hydroxylated (-111) surface of monoclinic HfO₂ with 2.3 terminal and 2.3 bridging OH groups per nm², C atom (bonded to 2 H and 2 C) of intact adsorbed (2,4-dimethylpentadienyl)(ethylcyclopentadienyl)ruthenium, coverage 0.76 per nm² / r2SCAN ΔSCF on r2SCAN+rVV10 geometries (remark: its lab check passed, but had no case like this) / core-level C 1s binding energy (from the vacuum level of the adsorbate-free surface, calibrated to one measured line): 290.14 eV
clean TiN(100), C atom (bonded to O and 2 C) of intact adsorbed acetylacetone (enol), coverage 0.86 per nm² / RPBE ΔSCF on r2SCAN+rVV10 geometries (remark: its lab check passed, but had no case like this) / core-level C 1s binding energy (from the Fermi level, calibrated to one measured line): 285.87 eV
gaseous N,N-dimethylpropylamine (NMe2Pr), C atom (bonded to 2 H and 2 C), isolated molecule / PBEsol ΔSCF on r2SCAN+rVV10 geometries / core-level C 1s binding energy (from the vacuum level, calibrated to one measured line): 290.53 eV / core-level C 1s binding-energy shift (relative to C bonded to 4 H in gaseous CH4): -0.31 eV
am-SiO₂ with a surface concentration of 4.1 Si-CH₃ moieties per nm², C atom (in C2H4O2; bonded to 2 O and C, and to C of the surface) of reacted acetic acid (turned into C3H7O2 (with CH3 from the slab, on Si)), coverage 0.69 per nm² / HSE06 ΔSCF on r2SCAN+rVV10 geometries (remark: its lab check passed, but had no case like this; one small patch, and a learned potential made the glass; other products may be lower) / core-level C 1s binding energy (from the vacuum level of the adsorbate-free surface, calibrated to one measured line): 292.93 eV
Si₀.₅Ge₀.₅(100)-(2×1) slab whose dimer atoms each carry one H, C atom (in C2H5Zn; bonded to 3 H and C) of reacted ZnEt2 (split into C2H5Zn (on Ge) and C2H5 (on Si)), coverage 0.82 per nm² / HSE06 ΔSCF on r2SCAN+rVV10 geometries (remark: its lab check passed, but had no case like this; one random arrangement of the alloy; other products may be lower) / core-level C 1s binding energy (from the vacuum level of the adsorbate-free surface, calibrated to one measured line): 289.73 eV
adsorbate-free Cu (100) facet, C atom (in C3H9Si; bonded to 3 H and Si; one of 3 alike) of the adsorbed product of the step SiMe3(NMe2) → SiMe3* + NMe2*, coverage 0.99 per nm² / r2SCAN ΔSCF on r2SCAN+rVV10 geometries (remark: its lab check passed, but had no case like this; the product may have lower forms) / core-level C 1s binding energy (from the Fermi level, calibrated to one measured line): 283.77 eV
Si(100)-(2×1), with one H on each dimer atom, C atom (in C3H6O2; bonded to 2 H and 2 C) of reacted EtCOOH (inserted into a surface Si-Si bond), coverage 0.85 per nm² / HSE06 ΔSCF on r2SCAN+rVV10 geometries (remark: other products may be lower) / core-level C 1s binding energy (from the vacuum level of the adsorbate-free surface, calibrated to one measured line): 289.72 eV
adsorbate-free Ir (111) facet, C atom (in C8H13Pt; bonded to 3 H and Pt; one of 2 alike) of the adsorbed product of the step Pt(MeCp)Me3 → Pt(MeCp)Me2* + Me*, coverage 0.98 per nm² / RPBE ΔSCF on r2SCAN+rVV10 geometries (remark: its lab check passed, but had no case like this; the product may have lower forms) / core-level C 1s binding energy (from the Fermi level, calibrated to one measured line): 283.11 eV
amorphous Al₂O₃ surface at a coverage of 7.2 OH per nm², C atom (bonded to N and 2 C; one of 2 alike) of intact adsorbed benzotriazole, coverage 0.90 per nm² / r2SCAN ΔSCF on r2SCAN+rVV10 geometries (remark: its lab check passed, but had no case like this; one small patch, and a learned potential made the glass; the surface is metastable, as it has a lower form) / core-level C 1s binding energy (from the vacuum level of the adsorbate-free surface, calibrated to one measured line): 291.33 eV
clean NiAl(110), C atom (bonded to 3 H and N; one of 4 alike) of intact adsorbed SiH2(NMe2)2, coverage 1.08 per nm² / RPBE ΔSCF on r2SCAN+rVV10 geometries (remark: its lab check passed, but had no case like this; the hole is probably overscreened in this small cell) / core-level C 1s binding energy (from the Fermi level, calibrated to one measured line): 286.16 eV
adsorbate-free W (110) facet, C atom (in C8H13Pt; bonded to 3 H and Pt) of reacted Pt(MeCp)Me3 (split into C8H13Pt (on W) and CH3 (on W)), coverage 0.88 per nm² / PBEsol ΔSCF on r2SCAN+rVV10 geometries (remark: its lab check passed, but had no case like this; other products may be lower) / core-level C 1s binding energy (from the Fermi level, calibrated to one measured line): 283.39 eV
Mo(110), with half a layer of O in threefold hollows (2×1), C atom (bonded to 3 H and Al; one of 2 alike) of intact adsorbed AlMe2Cl, coverage 0.89 per nm² / RPBE ΔSCF on r2SCAN+rVV10 geometries (remark: its lab check passed, but had no case like this; at best metastable, as a reacted form is lower) / core-level C 1s binding energy (from the Fermi level, calibrated to one measured line): 283.44 eV